Formula	Case	Theory	Remark	Result
bare Pt(111) following hydrogen adsorption, 22.5 × 10¹⁴ cm⁻² H added	cell area 0.80 nm²	r2SCAN+rVV10	a rebuilt layer, which a real surface needn't reach; r2SCAN+rVV10's magnetism here may be an artefact	mean Bader charge (added H bonded to 1 Pt) 0.01 e; mean H-Pt bond length (added H bonded to 1 Pt) 1.549 Å
4-atom Sn nanocluster on adsorbate-free beta-Mo2N(001)	most favorable stacked or standing-up configuration	PBEsol	-	shortest Sn-Sn distance within the cluster 2.82 Å; shortest distance to a surface N atom 2.34 Å; net Bader charge on the cluster -0.07 e; net Hirshfeld spin moment on the cluster 0.0 μB; adhesion energy against the free cluster frozen in this shape (positive if bound) 8.71 eV
(10-14) surface of MgCl2	top Mg atom (originally bonded to 5 Cl) carrying 2 CH3 (the surface has 2 Cl fewer), cell area 1.56 nm²	r2SCAN+rVV10	-	Bader charge of the Mg atom 1.72 e; total Bader charge of the ligands -1.67 e; outward displacement of the Mg atom -0.10 Å; length of the Mg atom's shortest bond to the surface 2.41 Å; number of the Mg atom's remaining bonds to the surface 3
reaction hfac* + HI* → Hhfac* + I* on Rh(111)	Hhfac: hexafluoroacetylacetone (enol), hfac: hexafluoroacetylacetonate	RPBE//rev-vdW-DF2	a lower minimum lies just before the saddle	activation barrier from the separately adsorbed reactants 0.07 eV